1. ZrAl3 (zirconium trialuminide) (I4/mmm, no. 139), brittle cleavage parallel to the (110) crystallographic plane, D023 structure, a cut that shares one atomic plane's atoms between the two sides, with Al outermost on both sides: r2SCAN longitudinal stiffness coefficient C_nnnn along the plane normal n 259 GPa